rhombohedral LuCoH6 in R-3m, #166, under biaxial strain of +2.25% in the (0001) plane, other dimensions fixed
functional: GGA-PBEsol
ΔE vs. the undeformed cell: 5.091 meV per atom
avg. in-plane stress (+ = tension): 5.132 GPa

tetragonal ordered Sn0.125Si0.875 in P-4m2, #115, (001) biaxial strain, ε = -1.2%
functional: PET-MAD-S 1.6 (machine-learned potential)
ΔE vs. the undeformed cell: 2.674 meV per atom
avg. in-plane stress (+ = tension): -1.664 GPa

trigonal Cd2ZnTe3 in P3m1, #156, under biaxial strain of +1% in the (0001) plane, other dimensions fixed
functional: AM05
ΔE vs. the undeformed cell: 1.833 meV per atom
avg. in-plane stress (+ = tension): 0.895 GPa

rhombohedral Li4SrSb2 in R-3m, #166, applied [1-100]–[0001] shear of +1.5%
functional: B1WC
ΔE vs. the undeformed cell: 0.333 meV per atom
τ: 0.313 GPa

trigonal In6NP2As3 in P3m1, #156, under biaxial strain of +2% in the (0001) plane, other dimensions fixed
functional: N12
ΔE vs. the undeformed cell: 8.459 meV per atom
avg. in-plane stress (+ = tension): 2.754 GPa

Ca2AuGa3 in Cm, -0.8% uniaxial strain along [001]
functional: MACE-MPA-0 (machine-learned potential)
ΔE vs. the undeformed cell: 0.264 meV per atom
tension-positive uniaxial stress: -0.491 GPa

wurtzite CdTe in P6_3mc, #186, -1% [0001] uniaxial strain
functional: GGA-PBEsol
ΔE vs. the undeformed cell: 0.660 meV per atom
tension-positive uniaxial stress: -0.540 GPa

monoclinic ordered Ge0.125Si0.875 in Cm, #8, under biaxial strain of -2.4% in the (001) plane, other dimensions fixed
functional: r²SCAN
ΔE vs. the undeformed cell: 17.93 meV per atom
avg. in-plane stress (+ = tension): -6.150 GPa